Simulation summary

With vdW-DF2, we obtain for Al₃As₂GaP₂ in No. 6 a calculated smallest direct gap of 1.778 eV.
Calculations on La₂O₆ScY in No. 14 ((001) biaxial strain, ε = +1.6%) with HSEsol yield a calculated smallest direct gap of 5.938 eV.
Calculations on Cd₆SSeTe₈Zn₄ in No. 1 ((001) biaxial strain, ε = +0.5%) with sX-LDA yield a calculated smallest direct gap of 1.319 eV.
With PBEsol, we obtain for CsBrF6 in R-3m a calculated smallest direct gap of 3.926 eV.
Calculations on Cd₃MgS₆Zn₂ in No. 156 ((11-20) biaxial strain, ε = -2%) with HSE06 yield a calculated smallest direct gap of 2.530 eV, a hole mass (harmonic mean over directions) of 0.604 m_e, an energy relative to the unstrained cell of 5.891 meV/atom and a mean in-plane stress, positive in tension of -1.865 GPa.
With PBEsol, we obtain for BaPdS2 in Cmcm (-2% biaxial strain in the (001) plane) a calculated smallest direct gap of 0.323 eV.
Calculations on CdMg₃S₃Se in No. 25 with HSE06 yield a calculated smallest direct gap of 3.445 eV.
With TPSSh, we obtain for MgS₃Te₃Zn₅ in No. 156 a calculated smallest direct gap of 1.003 eV.
With LDA, we obtain for AuBi₂CuO₂S₂ in No. 115 a calculated smallest direct gap of 0.425 eV.
With HSE12, we obtain for As₃N₅ in No. 15 a calculated smallest direct gap of 3.765 eV.
Calculations on C₈H₆Se₂ in No. 14 (P = 4 GPa) with GLLB-SC yield a calculated smallest direct gap of 3.419 eV.
Calculations on CsI₂KO₆ in No. 6 with HSE06 yield a calculated smallest direct gap of 4.211 eV.